Re3Tc (Pm-3m); derived from r2SCAN and from Eliashberg theory (on PBEsol's linear response); μ₀H_c(0 K) 179 mT
rock-salt hafnium nitride; derived from r2SCAN and from Eliashberg theory (on PBEsol's linear response); μ₀H_c(0 K) 74 mT
Zr6RuPb2 (P-62m); derived from r2SCAN and from Eliashberg theory (on PBEsol's linear response); μ₀H_c(0 K) 101 mT
rock-salt zirconium nitride; derived from r2SCAN and from Eliashberg theory (on PBEsol's linear response); μ₀H_c(0 K) 87 mT